First-principles data

## Ni impurity at the Sigma 3 (111) symmetric tilt boundary about [1-10] in bcc Mo, lowest-energy site, one solute atom per 0.69 nm²
DFT-r2SCAN results
shortest Ni-Mo distance from the solute: 2.40 Å
Bader charge of the Ni solute: -0.77 e
Voronoi volume of the Ni solute: 14.2 Å³